a-Al2O3 slab with 7.2 surface OH per nm², reaction C6H5S* + H2 → PhSH + H* at a full inhibitor layer of benzenethiol (bound by PhSH + OH* → C6H5S* + H2O; 2.7 per nm²), cell footprint 1.11 nm², gas pressure set to 10 Pa by transition-state theory on optB88-vdW//r2SCAN+rVV10 (remark: r2SCAN+rVV10 missed its lab check on layers' densities and losses; a higher saddle may lie on the way; includes a surface proton's move; one patch of a glass that a learned potential made; other bonds change too; the loss may only thin the layer; the reference surface relaxed to a lower form; the slab has a lower form) → log10(net TOF / s⁻¹) at 150 °C, without competing reactions -15.4, log10(net TOF / s⁻¹) at 250 °C, without competing reactions -11.3, log10(net TOF / s⁻¹) at 350 °C, without competing reactions -8.9, log10(net TOF / s⁻¹) at 450 °C, without competing reactions -7.3
β-Si3N4(0001) slab with coverages of 6.0 nm⁻² for Si-H and 6.0 nm⁻² for NH, reaction Si-H* + SiMe3(NMe2) → Si-SiMe3* + HNMe2 (SiMe3(NMe2) = (dimethylamino)trimethylsilane), cell footprint 1.50 nm², gas pressure set to 10 Pa by transition-state theory on optB88-vdW//r2SCAN+rVV10 (remark: r2SCAN+rVV10 missed its lab check on sticking probabilities; with estimated vibrations) → log10(net TOF / s⁻¹) at 150 °C, without competing reactions -25.7, log10(net TOF / s⁻¹) at 250 °C, without competing reactions -21.7, log10(net TOF / s⁻¹) at 350 °C, without competing reactions -19.0, log10(net TOF / s⁻¹) at 450 °C, without competing reactions -17.0